r2SCAN ΔSCF predicts that a Ga atom (with a share of the trapped electrons; neighbours O at 1.86, 1.99 and 2.04 Å; nearest metal Zn at 2.56 Å; 3.43 Å from the defect) at interstitial H (charge -1; as a hydroxyl; nearest metals Ga at 2.4 Å, Ga at 2.4 Å, Ga at 2.7 Å, Zn at 2.8 Å and Ga at 3.1 Å) in amorphous Ga-Zn-O with Ga:Zn = 2:1 (remark: not checked against measurements; a learned potential made the glass; metals trap two of the electrons; includes a lasting rearrangement of the glass; without the cell's charged background, about 0.2 eV higher per unit of positive charge) has a Ga 2p BE shift vs. mean Ga BE of the defect-free film of -0.66 eV.
r2SCAN+rVV10 gives the RuAl(110)-supported W_5 cluster (bare support) (lowest total energy among the structures sampled, no cluster-surface reaction) (remark: this method missed its lab check; the program warned about an electronic state; the slab's magnetism may be an artefact) an energy released per atom when isolated adatoms aggregate into the cluster (positive if exothermic) of 0.48 eV, a detachment energy of one atom to an isolated adatom of 1.25 eV, a formation energy per atom relative to the bulk metal of 1.62 eV, a mean adsorption energy per atom relative to free atoms (positive = exothermic) of 6.73 eV and a ΔE of fission into supported clusters of size 3 and 2 of 1.51 eV.
HSE06 hybrid DFT gives an N atom (bonded to 1 H at 1.01 Å and 2 Si at 1.68 to 1.72 Å; 3.2 Å from the defect's centre; 5.0 Å into the amorphous Si3N4 from the other interface) at an N vacancy (charge +1; 4.2 Å into the amorphous Si3N4 from the interface) in a stack of Si3N4/Si(111) stack (remark: one small model of the interface; atoms move off their sites) a N IAO charge (ground state) of -1.02 e.
r2SCAN meta-GGA gives a Ga atom (with a share of the trapped electrons; neighbours O at 1.86, 1.87 and 1.89 Å; nearest metal Ga at 2.58 Å; 2.88 Å from the defect) at interstitial H (charge -1; as a hydroxyl; nearest metals Zn at 2.6 Å, Ga at 2.6 Å, Zn at 2.7 Å, Zn at 2.8 Å and Ga at 2.9 Å) in amorphous Ga-Zn oxide (Ga:Zn = 1:1) (remark: a learned potential made the glass; metals trap two of the electrons) a change in s-orbital occupation in the atomic sphere relative to the same atom in the defect-free structure of 0.06.
r2SCAN meta-GGA predicts that an extra Zr atom in amorphous Cu50Ta50 (relaxed from the largest voids, mean over sites) (remark: this method missed its lab check; a learned potential made the glass; other atoms move most in some hops; single hops understate the barrier to diffusion) has an Em of the easiest single hop of 1.44 eV.
ωB97X-D3(BJ) gives the encounter complex in the gas-phase protolytic reaction of MoO(NH2)Cl3 with NH3 yielding MoO(NH2)2Cl2 and HCl (spin singlet) a ΔS(298 K, 1 bar) relative to separated reactants of -159.2 J/(mol K) and a Hirshfeld charge of the first reactant fragment of -0.23 e.
r2SCAN meta-GGA gives S bound to the Si vacancy in rhodium silicide RhSi (Pnma) (remark: not checked against measurements) a log₁₀(N_vac/N_host) for a trapped S fraction of 0.5 at T = 100 °C of -73.0, a log₁₀(N_vac/N_host) for a trapped S fraction of 0.5 at T = 400 °C of -40.9 and a log₁₀(N_vac/N_host) for a trapped S fraction of 0.5 at T = 800 °C of -25.9.
DFT-LDA gives sphalerite-type GaN with Be and Ti occupying 8.33% and 8.33% of the cation sublattice, respectively (fully relaxed, single Ga40Be4Ti4N48 SQS) (remark: not checked against measurements) a total energy difference with respect to the wurtzite phase of -0.6 meV per formula unit.
TASK predicts that interstitial O near the Si(001)/SiO2 interface (0.4 Å into the Si from interface 1, bonded to 2 Si at charge +2, bonded to 2 Si at charge -2) (remark: one site in one model; shallow levels aren't counted; the defect moves or rebonds away from this site) has an equilibrium charge state for any Fermi level position in the Si gap of 0.00 e.
HSE06 hybrid DFT predicts that Fe_Ga with added H near the a-HfO2/a-InGaZnO4 interface (depth in a-InGaZnO4 = 2.9 Å, relative to interface 1) (remark: one site in one model; not checked against measurements) has an EB, positive when bound, relative to interstitial H 5.8 Å deep in amorphous InGaZnO4, EF = E_VBM of amorphous InGaZnO4 of -0.55 eV, a binding energy of H relative to interstitial H at 5.8 Å into the amorphous InGaZnO4, positive for bound, EF at the a-InGaZnO4 midgap of -0.01 eV and a binding energy relative to interstitial H 5.8 Å into amorphous InGaZnO4, bound positive, Fermi level at the amorphous InGaZnO4 conduction band edge of -0.01 eV.
r2SCAN+rVV10 predicts that O2 adsorbed on bare zinc-blende ZnS(110) (coverage 0.82 per nm², intact) has a Q_Bader(adsorbate), net of -0.02 e, an adsorbate-induced shift of the vacuum level of -0.12 eV and an absolute value of the Hirshfeld magnetic moment on the adsorbate of 1.95 Bohr magnetons.
PBEsol on HSE06 geometries predicts that an N dangling bond (backed by two Al and one Ga) (charge 0; spin moment 1 μB; 1.0 Å into the Al0.25Ga0.75N from the interface at the N face (000-1) of Al0.25Ga0.75N; nearest its centre are N at 0.0 Å, Al at 1.9 Å and Al at 1.9 Å) in a stack of Si3N4 on the polar faces of Al0.25Ga0.75N (remark: atoms' shifts narrowly missed their lab check; one small model of the interface) has an initial-state contribution to the defect-induced N 1s binding-energy shift ΔEB of an individual atom 3.1 Å from the defect center (algebraically lower of 2 distinct shifts at that distance) of -0.07 eV, an initial-state ΔBE(N 1s) due to the defect (single atom, higher ΔBE of 2 site types 3.1 Å from defect center) of 0.17 eV, a change in N 1s binding energy on introducing the defect (initial-state model, 4-atom average at 3.2 Å from the defect centre) of -0.10 eV and a defect-induced initial-state N 1s CLS of a single atom at 3.4 Å from the centre of the defect of 0.17 eV.
HSE06 hybrid DFT predicts that calcium at the gallium position complexed with a gallium vacancy (Ca(Ga)–V(Ga)) in gallium nitride GaN (spin magnetic moments of 1 and 0 μB in charge states +1 and 0, respectively) (remark: the same atoms are lower as another defect) has a configuration coordinate displacement ΔQ for the +1/0 transition of 2.10 amu^½ Å and a ΔR_max between charge states +1 and 0 of 0.16 angstrom.
PBEsol ΔSCF on r2SCAN+rVV10 geometries gives a surface Zr atom (bonded to 6 O, and to N of the adsorbate; 1.5 Å below the adsorbate-free surface's top heavy atom; one of 2 alike) beside intact adsorbed ZrCp(NMe2)3 on hydroxylated m-ZrO2(-111) at a bridging OH coverage of 4.5 nm⁻² (areal coverage of 0.75 per square nanometer) (remark: its lab check passed, but had no case like this; partly dissociated, with a bond stretched by over 18%; a bond of the surface opens; less sure for a transition metal in a compound) a Zr 3d5/2 binding energy shift relative to the substrate peak of -0.05 eV.
RPBE predicts that diffusion of the pair of substitutional Cu and a vacancy on Al sites along the Σ3 (112)[1-10] symmetric tilt grain boundary in CsCl-type RhAl (remark: not checked against measurements) has a migration energy barrier in the [1-10] direction of 2.06 eV, a migration energy barrier in the [11-1] direction of 2.71 eV, an excess migration barrier over bulk for the easiest direction of -0.18 eV and a migration barrier in the easiest direction minus the bulk's, plus the segregation energy of 0.08 eV.
r2SCAN meta-GGA gives Si-site Pb at a full 60° dislocation in Si (Fd-3m) (Burgers vector 1/2⟨110⟩, line along ⟨110⟩, glide plane (111), core structure: glide set, with a 5/7 ring and its core atoms paired along the line, one defect per 15.4 Å of line) a nearest-neighbor distance of Pb at the dislocation core, charge state 0 of 2.62 angstrom, a Loewdin partial charge of the lead atom at the dislocation core, for overall defect charge 0 of 0.08 e, a distance of the lowest-energy site from the dislocation core centre, charge state 0 of 3.7 angstrom and an excess Voronoi volume of its most stable site in the clean dislocation core, for charge state 0 of 13.2 %.